Calculated properties

- CuNa₄O₄ (space group I4/m): r2SCAN density 3.07 g/cm³, cohesive energy 3.37 eV/atom